DFT results

[HSEsol] Bi2SeTe2, two-dimensional crystal, bilayer, 0° twist, Te atop Te (remark: doubtful): E_vac − E_VBM = 6.11 eV
[HSEsol] stannic sulfide (SnS2), two-dimensional crystal, bilayer, 180° twist, S on top of S: E_vac − E_VBM = 7.37 eV